Simulation summary

Compound, Space group, Case, Functional, Remark, Result
alpha-Ga2O3, R-3c, "Sn on Ga's site, charge +1", DFT (r2SCAN), -, on-site force constant of Sn (softest direction) 26.8 eV/Å²; on-site force constant of Sn (intermediate direction) 32.0 eV/Å²; on-site force constant of Sn (stiffest direction) 32.0 eV/Å²
4H-SiC, P63mc, "Sn on Si's site, 4H polytype, hexagonal (h) Si site, neutral", DFT-PBEsol, "from a small supercell, whose images affect the defect strongly", on-site force constant of Sn (softest direction) 23.8 eV/Å²; on-site force constant of Sn (intermediate direction) 24.5 eV/Å²; on-site force constant of Sn (stiffest direction) 24.5 eV/Å²
zinc blende GaAs, F-43m, "Sn_As, charge -1", DFT-PBEsol, -, on-site force constant of Sn (in any direction) 11.6 eV/Å²